Formula & Symmetry & Method & Mean atomic volume [Å3/atom] \\
\hline
ZrRu2N3 & Immm & MACE-MPA-0 (machine-learned potential) & 10.5 \\
IrCo3GeSi3 & R3, #146 & DFT-PBE & 12.0 \\